DFT results

According to HSE06+D3, HfSe₆TiZr [Cm, no. 8] has an excess enthalpy over a mechanical mixture of C2/m Zr₂TiSe₆ and C2/m Hf₂TiSe₆ of 0.327 meV atom⁻¹.